Computed values

1. hydrogenated amorphous silicon carbonitride (SiCN:H) with 21% H (modelled as Si46N32C26H28), reaction Si-C + NH3 → Si-NH2 + H-C of one molecule with one Si-C bond, at one 1.92 Å bond picked for a low transition state, with the attacked Si bonded to 1 H, 1 N and 2 C, and the leaving C to 1 H and 3 Si at angles of 97°, 112° and 133° to the bond, in the product: r2SCAN+rVV10 (remark: the glass is a bond-switching model) Si–C distance for the scissile bond (attacked to departing atom) 3.31 Å, separation between the Si under attack and the incoming molecule's N 1.71 Å, distance d(N–H) between the molecule's N and the H being transferred 2.18 Å, separation between the departing carbon and the hydrogen being transferred 1.09 Å
2. 2H-stacked MoS₂ (P63/mmc) in which vanadium substitutes for 4.17% of the molybdenum atoms (impurity density 7.7×10²⁰ cm⁻³), layered bulk, periodic dopants (q = 0), undoped r2SCAN+rVV10 cell, w/o SOC: TASK on r2SCAN+rVV10 geometries (remark: not checked against measurements) host-core-aligned shift of the valence band maximum (VBM) with doping 0.096 eV, VBM spectral weight 96 %, fraction of the valence band edge state on vanadium 5.6 %, conduction-band shift ΔE_c relative to the undoped crystal, aligned at the host cores 0.036 eV, CBM spectral weight 97 %, proportion of the CBM wavefunction residing on V 1.2 %
3. polar orthorhombic Hf₀.₅Zr₀.₅O₂ with Ge substituting for 6.25% of the cations, (111) film, -2% biaxial strain, Hf₁₅Zr₁₅Ge₂O₆₄ SQS cell, single domain, axis 1 = long axis, axis 3 ∥ P (fluorite reference): LDA (remark: not checked against measurements) d33,f along the film normal -5.18 pm/V
4. Al interstitial inside the layer of free-standing monolayer 2H-WSe₂: rev-vdW-DF2 (remark: the same atoms are lower as another defect; such values missed their lab check) (+1/0) CTL above the VBM 0.09 eV, (+1/0) CTL below the CBM 1.51 eV, vacuum-referenced (+1/0) charge transition level -5.22 eV, (0/-1) CTL above the VBM 0.98 eV, (0/-1) CTL below the CBM 0.62 eV, vacuum-referenced (0/-1) charge transition level -4.33 eV
5. amorphous Ga-Zn-O with Ga:Zn = 2:1, O atom (neighbours Zn at 1.95 Å (which has 4 O), Zn at 2.03 Å (4 O), Zn at 2.04 Å (3 O), Zn at 2.19 Å (5 O); 2.46 Å from the defect) with the most spin in its sphere at interstitial H (charge 0; as H on metal; nearest metals Zn at 1.7 Å, Zn at 1.8 Å, Zn at 2.1 Å, Ga at 3.3 Å and Ga at 3.5 Å): LAK on r2SCAN geometries (remark: a learned potential made the glass; this form is never the stable one in HSE06) s-orbital spin population in the atom's PAW sphere 0.005 electrons, α minus β p-electron population in the atom's PAW sphere 0.239 electrons
6. reaction Mo((CH3)3CN)2* + O* → Mo(CH3C(CH2)(CH3)N)((CH3)3CN)* + OH* on Mo(111): harmonic transition-state theory on r2SCAN+rVV10//rev-vdW-DF2 (remark: the same calculation in rev-vdW-DF2 missed its lab check on barriers) log10 of the forward rate constant in site⁻¹ s⁻¹ at 200 °C and unit coverages 3.4, log10 of the forward rate constant in site⁻¹ s⁻¹ at 300 °C and unit coverages 5.0, log10 of the forward rate constant in site⁻¹ s⁻¹ at 400 °C and unit coverages 6.2, log10 k_b (s⁻¹ per site, unit coverages) at 300 °C 8.9
7. F interstitial in amorphous Ga-Zn-O (Ga:Zn = 1:1), site occupied as fluoride at defect charge -1, F bound 1.87 Å from Ga and 2.15 Å from Zn, electron chemical potential at the CBM, ½F₂ reference state: HSE06 (relaxed in HSE06) (remark: a learned potential made the glass; not checked against measurements; one site in one model) ΔE_f (charge -1) -4.04 eV
8. polar orthorhombic Pca2₁ ZrO₂ with Y on an Zr site paired with a vacant O site at the 180° domain wall on (010), Pbca-type wall reversing the tetragonal pattern but keeping polar-layer registry, q = +1 complex involving a 3-coordinate O site, at (0, 0, 0) and (-0.25, -0.25, -0.25) in the paraelectric parent cell, one per 54 Å² of wall, switching path with O going through the cation plane: HSE06 on r2SCAN+rVV10 geometries (remark: not checked against measurements) domain-wall motion barrier without the defect, for the same wall area 0.768 eV
9. PtSn4 [Ccce], r2SCAN structure, axes c < a < b: HSE06 + Boltzmann transport with a constant relaxation time (remark: the same calculation in r2SCAN missed its lab check on Hall coefficients for a constant mean free path; a component's sign depends on the scattering that is assumed) ordinary Hall coefficient R_0 at 295 K in a weak field parallel to a (negative for electron-like carriers) 4.09 ×10⁻¹⁰ m³/C, ordinary Hall coefficient R_0 at 295 K in a weak field parallel to b (negative for electron-like carriers) 11.5 ×10⁻¹⁰ m³/C, low-field ordinary Hall coefficient R_H at 295 K for B ∥ c 10.5 ×10⁻¹⁰ m³/C, ordinary ⟨R_H⟩ (295 K, B → 0, orientation average) 8.72 ×10⁻¹⁰ m³/C
10. zincblende boron nitride, Na at the B position (Na_B), at the chemical-potential limit giving the lowest formation energy, Δμ(Na) = -0.07 eV, Δμ(B) = -1.6 eV (elemental references): r2SCAN with HSE06 band edges (remark: not converged with the cell's size; not checked against measurements) defect formation energy ΔH_D,q (q = -2, E_F = E_V) 14.12 eV, formation energy for E_F in the middle of the band gap 8.34 eV
11. LaSi2 [I41/amd], interstitial La: r2SCAN + dilute-defect thermodynamics (remark: not checked against measurements; may not be converged with the cell's size) effective defect formation energy in the stoichiometric compound at low temperature 7.37 eV
12. interstitial B in a metal/insulator/metal stack of amorphous SiO₂ between Mo(110) electrodes, with 1.8 more O per nm², interface 1, 1.7 Å from the electrode's surface plane, 8.9×10¹³ /cm²: PBEsol (remark: one site in one model) defect-induced gain in Bader electrons of the electrode 0.58, Bader charge of the B atom 1.21 e
13. HCl-exposed hydroxylated wurtzite ZnO(0001) surface (initially 5.6 bridging OH per nm², 1.8 HCl per nm² adsorbed), surface area of 1.08 nm² per cell: r2SCAN+rVV10 (remark: a rebuilt layer, which a real surface needn't reach; the polar slab has an unscreened field) mean Bader charge before modification of surface Zn bonded to 1 Cl of the added atoms 1.30 e, mean Bader charge of surface Zn bonded to 1 added Cl, after modification 1.29 e, pre-modification average Zn–O back-bond distance (bonds that remain unbroken) at surface Zn sites that bind 1 added Cl 1.991 Å, average length of the unbroken Zn–O back bonds after surface modification, for surface Zn atoms with 1 added Cl attached 1.998 Å
14. the aqueous cleavage of the Ge-O bond of Ge(GeH3)3-OH (a cluster model of germanium) by HCl, 3 further explicit waters, etchant at 1 mol/L, its parts already together, direct path with no adduct: LC-ωPBE-D3(BJ)/SMD//B3LYP-D4 (remark: this method missed its lab check; the change with temperature is unreliable) decadic logarithm of the Eyring–Polanyi rate per bond in s⁻¹ at 80 °C with the pre-formed etchant complex at 1 mol dm⁻³ 7.8
15. the reaction NH* + O* → OH* + N* on Ru(0001): r2SCAN+rVV10//rev-vdW-DF2 (remark: not checked against measurements) reaction energy at infinite separation of the adsorbed species 0.56 eV
16. gas-phase dissociation ZnF(acac)⁺ → ZnF + acac⁺ (rearranged), acac: acetylacetonato: ωB97M-V//ωB97X-D3(BJ) (remark: not checked against measurements) ΔE_diss(0 K) 3.54 eV
17. gaseous AlMe(CF3), name: methyl(trifluoromethyl)aluminium: binary-encounter-Bethe (BEB) theory on Hartree-Fock orbitals with an ωB97M-V threshold (remark: not checked against measurements) maximum total electron ionization cross section σ_max 9.87 Å², electron energy at the ionization cross section maximum 88 eV
18. a-InGaZnO₄ model prepared by cooling at 270 K/ps, O atom (of a hydroxyl; neighbours Zn at 1.99 Å (which has 4 O), In at 2.17 Å (6 O), In at 2.45 Å (6 O); H at 1.006 Å; 1.01 Å from the defect) at interstitial H (charge -1; as a hydroxyl; nearest metals Ga at 2.5 Å, Zn at 2.6 Å, Zn at 2.7 Å, In at 2.7 Å and Zn at 2.8 Å): r2SCAN ΔSCF (remark: a learned potential made the glass; it may ionize in a larger cell; metals trap two of the electrons, and in HSE06 such forms are almost never as stable as charge +1; includes a lasting rearrangement of the glass; without the cell's charged background, about 0.2 eV higher per unit of positive charge) O 1s core-level binding energy shift relative to the O average in the defect-free film 0.41 eV
19. electron-impact ion-pair formation of Se⁺ and S⁻ from gas-phase SeS: ωB97M-V//ωB97X-D3(BJ) (remark: not checked against measurements) thermochemical onset at 0 K 11.34 eV
20. Ce-substituted polar orthorhombic ZrO₂ (12.5% of cation sites) with plane-by-plane dopant filling of adjacent cation planes normal to the Pca2_1 c axis, Zr₂₈Ce₄O₆₄ cell, zero applied stress, homogeneous P reversal with polar → spacer and spacer → polar layer transformation: r2SCAN+rVV10 mean anion–cation relative displacement 0.521 Å, average effective charge carried by an anion during switching -1.96 e
21. amorphous TiO2 with 4.1 OH per nm², reaction O-H* + HfCl4 → O-HfCl3* + HCl at a full inhibitor layer of 3-hexyne (bound by hexyne + H* → C6H11*; 2.7 per nm²), 1.46 nm² cell: HSE06-D3(BJ)//r2SCAN+rVV10 (remark: not checked against measurements; one patch of a glass that a learned potential made; the separated products may be too high) reaction energy to the fully separated products, referenced to the separated reactants -0.67 eV
22. bixbyite In2O3 [Ia-3], interstitial N, charge +1, spin 1, about C1 symmetry, nucleus: In with 6 O at 2.09 to 2.36 Å and 1 N at 2.33 Å, 2.33 Å from the atom with the most spin: HSE06 (remark: the isotropic part lacks core polarization) ¹¹⁵In isotropic hyperfine constant -31.3 MHz, ¹¹⁵In anisotropic HF coupling A_aniso (A∥ = A_iso + 2A_aniso) 3.69 MHz
23. cubic elemental rhodium [No. 225], (112) facet, vicinal to (111), no surface reconstruction: LDA on rescaled PBEsol geometries (remark: not checked against measurements) surface energy γ 3.03 J/m^2
24. the gas-phase dissociation AlH2(CF3)⁻ → AlH2 + CF3⁻: ωB97M-V//ωB97X-D3(BJ) (remark: not checked against measurements) ΔE_diss(0 K) 2.61 eV